DFT results

Within LDA, the Zn3SSe2(010) surface (space group Cc, #9) (11.8 Å thick film) (remark: doubtful: it includes the strain energy of another functional's geometry) is found to have an E_surf of 0.6 J/m^2.

Within r²SCAN, the NaO(110) surface (space group Cmce, #64) (4.3 Å thick film) is found to have an E_surf of 0.6 J/m^2.

Within HSE06, the ordered Ga0.8Al0.2Sb(100) surface (space group I-4m2, #119) (4.3 Å thick film) is found to have an E_surf of 0.4 J/m^2.

the PbCdSnS3(11-20) surface (space group P3m1, #156) (4.0 Å thick film) was studied in r²SCAN, where its E_surf equals 0.1 J/m^2.

The (100) surface of YPdAuAg (space group I-4m2) (8.3 Å film) was studied in r²SCAN, where its E_surf equals 1.2 J/m^2.

The (001) surface of FePdSb4 (space group P21/c) (12.8 Å film) was studied in r²SCAN (remark: doubtful: it includes the strain energy of another functional's geometry), where its E_surf equals 0.5 J/m^2.

The (100) surface of CdZn2S3 (space group Imm2) (9.7 Å film) was studied in vdW-DF-cx (remark: doubtful: it includes the strain energy of another functional's geometry), where its E_surf equals 0.6 J/m^2.

the V3Cr3Ge2(10-10) surface (space group R32, #155) (5.6 Å thick film) was studied in PBEsol (remark: doubtful), where its E_surf equals 2.9 J/m^2.